- W3Mo4Cr in P4/mmm: r²SCAN Cr atomic magnetic moment μ(Cr) 0.71 μ_B